Relaxed structures from a DFT study of the reaction Si-O + NH3 → Si-NH2 + H-O of one molecule with one Si-O bond in amorphous HfSiO4

They can include metastable forms, forms that only their symmetry keeps from distorting, and reference structures, such as a clean host or a free molecule. Many lattices were held, and may come from another functional. Learned potentials proposed many of the starting structures, and made any amorphous part.

A cell of the film with the gas or its products, at a minimum along the reaction's path (3 H, 18 Hf, 1 N, 72 O and 18 Si atoms), relaxed in r2SCAN+rVV10:
112
Lattice="11.5174 -0.1137 0.3405 -0.1137 11.4599 0.1998 0.3405 0.1998 11.2879" pbc="T T T"
O 4.516 0.002 1.018
O 0.701 8.408 0.978
O 8.274 11.194 1.219
Hf 1.227 1.467 1.31
O 8.579 2.179 1.303
O 0.983 3.439 1.344
O 9.626 8.896 1.423
O 11.162 0.241 1.498
Si 8.514 3.849 1.487
Si 10.738 7.709 1.503
O 10.025 4.208 1.918
O 7.5 6.926 1.915
O 2.53 6.228 2.15
O 3.399 9.216 2.06
Hf 7.693 9.139 2.153
Si 4.444 10.37 2.417
Hf 1.919 8.101 2.476
O 5.893 9.736 2.565
Hf 9.633 0.508 2.682
Si 11.316 3.634 2.724
O 7.511 4.107 2.741
O 2.158 0.969 2.911
O 10.69 6.966 2.939
O 5.007 6.221 3.22
O 11.006 2.158 3.402
Si 3.445 5.866 3.42
Hf 6.92 6.162 3.689
O 1.029 9.331 3.744
O 8.201 10.645 3.702
O 11.512 4.707 3.912
O 4.119 11.085 3.852
O 7.779 8.115 4.019
Si 3.03 0.584 4.193
O 8.721 1.627 4.187
O 3.047 4.53 4.194
Si 10.468 5.942 4.195
O 8.908 5.485 4.35
O 2.913 7.18 4.387
O 10.855 11.251 4.636
Hf 7.926 3.511 4.785
O 6.317 4.652 4.896
Si 0.501 10.31 4.863
Hf 7.331 0.185 5.018
O 3.671 1.833 4.954
O 6.579 2.053 5.344
O 1.818 11.239 5.423
O 10.985 6.65 5.517
Hf 10.616 1.51 5.605
Si 7.588 8.288 5.624
O 0.911 2.285 5.784
O 9.805 3.415 5.831
O 3.978 9.062 5.813
Hf 2.553 3.567 5.856
O 6.726 6.95 5.862
Si 3.228 7.625 5.917
O 6.578 9.566 5.948
O 8.741 0.166 6.309
O 11.408 9.34 6.442
O 5.268 11.453 6.356
O 8.867 8.566 6.505
O 4.525 3.902 6.587
Si 5.089 9.877 6.647
Hf 5.027 1.954 6.73
O 1.831 7.664 6.734
Hf 5.883 5.339 6.828
O 4.115 6.59 6.82
O 7.797 4.298 6.869
O 1.85 4.912 7.034
O 11.112 0.253 7.162
Si 9.353 4.091 7.288
Hf 11.349 7.351 7.293
Hf 1.527 0.804 7.429
O 3.094 1.977 7.386
Hf 9.684 10.15 7.532
O 9.992 5.453 7.897
O 6.299 2.297 8.213
O 9.752 2.818 8.229
O 4.845 9.639 8.209
Hf 2.48 6.25 8.411
O 2.324 10.624 8.354
O 10.487 8.556 8.668
O 0.588 1.86 8.823
O 6.062 5.46 8.794
O 0.502 6.526 8.779
O 2.953 8.072 9.137
Si 3.402 9.595 9.057
O 8.792 10.38 9.264
Si 10.714 2.467 9.519
O 3.554 5.151 9.629
O 4.864 0.999 9.805
Si 6.004 2.14 9.784
H 0.629 10.012 9.75
O 8.71 7.043 9.856
Hf 10.332 5.733 10.005
Si 5.104 5.035 10.052
O 10.872 3.858 10.316
O 9.879 1.371 10.381
Hf 9.458 8.976 10.43
H 11.158 11.201 10.371
O 5.482 3.502 10.477
O 3.709 10.154 10.548
O 7.261 1.596 10.647
N 11.373 10.242 10.663
Si 4.019 0.193 10.91
O 2.616 0.945 11.131
O 5.548 6.04 11.246
Hf 7.362 6.757 11.321
Si 8.623 1.251 11.374
O 7.64 8.826 11.423
O 8.504 4.943 11.461
O 10.701 7.035 11.492
H 11.725 10.349 11.618

A cell of the film with the gas or its products, at a minimum along the reaction's path (3 H, 18 Hf, 1 N, 72 O and 18 Si atoms), relaxed in r2SCAN+rVV10:
112
Lattice="11.5174 -0.1137 0.3405 -0.1137 11.4599 0.1998 0.3405 0.1998 11.2879" pbc="T T T"
O 4.56 0.08 0.961
O 0.723 8.28 1.016
Hf 1.192 1.501 1.312
O 9.661 8.971 1.303
O 8.208 11.214 1.271
O 8.525 2.184 1.365
O 0.932 3.467 1.383
O 11.113 0.288 1.544
Si 8.46 3.854 1.535
Si 10.717 7.726 1.491
O 9.973 4.223 1.945
O 7.497 6.96 1.955
O 2.573 6.274 2.132
O 3.297 9.402 2.098
Hf 7.686 9.171 2.179
O 5.854 9.696 2.444
Si 4.46 10.461 2.372
Hf 1.946 8.135 2.516
Hf 9.569 0.531 2.719
Si 11.263 3.665 2.757
O 7.471 4.112 2.797
O 2.231 1.045 2.865
O 10.468 6.999 2.908
O 5.01 6.27 3.246
Si 3.457 5.881 3.41
O 10.95 2.201 3.462
Hf 6.915 6.193 3.743
O 0.859 9.24 3.739
O 8.102 10.671 3.742
O 4.232 11.198 3.826
O 11.472 4.783 3.906
O 3.065 4.518 4.137
O 7.693 8.171 4.073
Si 3.042 0.587 4.167
Si 10.396 5.992 4.191
O 8.664 1.621 4.26
O 8.863 5.486 4.412
O 2.873 7.166 4.406
O 10.784 11.243 4.639
Hf 7.862 3.499 4.839
Si 0.445 10.298 4.839
O 6.278 4.671 4.924
O 3.626 1.792 5.049
Hf 7.242 0.173 5.125
O 1.787 11.205 5.273
O 6.512 2.048 5.452
O 10.941 6.731 5.489
Hf 10.575 1.516 5.599
Si 7.495 8.343 5.688
O 3.949 9.1 5.738
O 0.9 2.291 5.755
Hf 2.555 3.567 5.8
O 9.77 3.408 5.872
O 6.696 6.958 5.907
Si 3.217 7.673 5.914
O 6.461 9.577 6.066
O 8.688 0.151 6.381
O 8.793 8.641 6.541
O 11.392 9.373 6.483
O 4.496 3.934 6.58
O 5.216 11.453 6.573
O 4.072 6.616 6.839
O 1.838 7.71 6.779
Si 4.925 9.865 6.804
Hf 4.945 1.953 6.872
O 7.778 4.338 6.896
Hf 5.875 5.337 6.863
O 1.757 4.917 6.95
O 11.092 0.293 7.158
Si 9.329 4.106 7.314
Hf 11.335 7.361 7.28
Hf 1.481 0.944 7.427
O 3.009 2.191 7.46
Hf 9.687 10.173 7.58
O 9.995 5.477 7.882
O 2.583 10.854 7.912
O 6.294 2.463 8.25
O 9.686 2.867 8.306
Hf 2.461 6.157 8.295
O 4.529 9.396 8.269
O 10.419 8.474 8.668
O 6.034 5.503 8.834
O 0.52 6.506 8.772
O 0.549 1.932 8.86
Si 2.936 9.778 9.126
H 0.477 10.287 9.107
O 2.699 8.08 9.349
O 8.992 10.438 9.398
Si 10.666 2.492 9.579
O 3.526 5.177 9.607
O 4.853 1.101 9.743
Si 6.003 2.237 9.813
N 1.143 9.97 9.81
O 8.647 7.012 9.879
H 1.889 8.126 9.914
Hf 10.323 5.746 9.979
Si 5.067 5.086 10.083
O 10.836 3.896 10.366
O 9.846 1.411 10.451
O 5.457 3.568 10.549
Hf 9.439 8.877 10.47
O 3.655 10.29 10.508
H 1.076 10.609 10.604
O 7.234 1.64 10.674
Si 4.019 0.302 10.877
O 2.643 1.097 11.131
O 5.476 6.103 11.278
Si 8.584 1.267 11.418
Hf 7.317 6.745 11.373
O 7.644 8.814 11.419
O 8.426 4.938 11.511
O 10.67 7.074 11.453

A cell of the film after the reaction (3 H, 18 Hf, 1 N, 72 O and 18 Si atoms), relaxed in r2SCAN+rVV10:
112
Lattice="11.5174 -0.1137 0.3405 -0.1137 11.4599 0.1998 0.3405 0.1998 11.2879" pbc="T T T"
O 0.653 8.379 0.924
O 8.47 2.189 1.347
O 0.88 3.377 1.316
O 9.578 8.952 1.277
O 8.1 11.214 1.259
O 4.417 11.385 1.277
Hf 1.068 1.388 1.394
O 10.993 0.2 1.528
Si 8.416 3.864 1.519
Si 10.674 7.737 1.454
O 9.941 4.224 1.897
O 7.448 6.961 1.956
O 2.498 6.236 2.13
O 3.304 9.178 2.055
Hf 7.635 9.16 2.221
Hf 1.809 8.081 2.485
Si 4.373 10.293 2.471
Hf 9.485 0.551 2.688
Si 11.23 3.635 2.696
O 5.806 9.613 2.665
O 7.428 4.123 2.779
O 10.586 7.016 2.905
O 2.041 1.005 3.009
O 4.956 6.304 3.253
O 10.899 2.172 3.399
Si 3.406 5.875 3.412
Hf 6.883 6.176 3.738
O 0.898 9.325 3.736
O 8.124 10.645 3.723
O 11.454 4.743 3.853
O 3.991 11.046 3.865
O 7.853 8.107 4.08
O 8.612 1.637 4.228
O 3.067 4.512 4.164
Si 10.397 5.963 4.166
Si 2.916 0.525 4.254
O 8.855 5.49 4.37
O 2.752 7.147 4.389
O 10.768 11.269 4.666
Hf 7.775 3.46 4.86
O 6.212 4.658 4.887
Si 0.392 10.307 4.869
Hf 7.28 0.201 5.097
O 3.537 1.723 5.114
O 6.49 2.034 5.522
O 10.961 6.673 5.481
O 1.719 11.165 5.464
Hf 10.567 1.521 5.639
Si 7.628 8.233 5.695
O 3.994 9.014 5.679
O 0.849 2.306 5.775
O 9.708 3.416 5.842
Hf 2.496 3.597 5.859
O 6.712 6.913 5.875
Si 3.151 7.644 5.881
O 6.623 9.515 5.977
O 5.293 11.386 6.257
O 8.711 0.149 6.377
O 11.308 9.341 6.461
O 4.479 3.815 6.605
Si 5.09 9.81 6.57
O 8.879 8.48 6.653
Hf 5.774 5.285 6.818
O 4.005 6.573 6.776
O 1.79 7.794 6.791
Hf 4.73 1.731 6.929
O 7.697 4.281 6.915
O 1.709 5.022 6.93
O 11.088 0.276 7.198
Si 9.267 4.089 7.295
Hf 11.224 7.388 7.269
Hf 1.516 0.871 7.513
O 2.831 2.357 7.52
Hf 9.664 10.203 7.623
O 9.898 5.476 7.886
O 3.374 11.477 7.957
O 4.796 9.46 8.096
O 9.695 2.83 8.24
O 6.09 2.224 8.313
Hf 2.371 6.26 8.304
O 5.974 5.615 8.766
O 0.425 6.552 8.755
O 10.502 8.601 8.786
H 0.896 9.564 8.754
O 0.5 1.863 8.905
Si 3.356 10 8.866
N 1.514 10.357 8.94
O 2.992 8.202 9.199
O 8.802 10.419 9.375
Si 10.617 2.456 9.559
O 3.468 5.277 9.595
Si 5.864 2.288 9.897
O 8.578 7.05 9.865
H 1.337 10.58 9.931
Si 5.025 5.207 10.021
Hf 10.244 5.734 9.981
H 3.501 8.021 10.009
O 4.554 1.405 10.137
O 10.767 3.88 10.321
O 9.721 1.41 10.41
O 3.872 10.308 10.387
O 5.537 3.746 10.514
Hf 9.292 8.898 10.475
O 7.099 1.649 10.729
Si 3.962 0.225 11.027
O 5.378 6.271 11.2
O 2.446 0.645 11.339
Si 8.479 1.272 11.407
Hf 7.256 6.76 11.379
O 8.385 4.955 11.492
O 10.599 7.047 11.46
O 7.516 8.821 11.453
